orthorhombic lithium lutetium magnesium oxide Li5Lu5Mg2O12 (#22) by a fit to the RPA's screening (on r2SCAN's bands) => range-separation parameter of the model dielectric function 1.42 Å⁻¹
monoclinic nickel iron vanadium oxide NiFeVO5 (#15) by r2SCAN+U => volumetric mass density 4.25 g/cm^3, energy above the convex hull of competing phases 41 meV/atom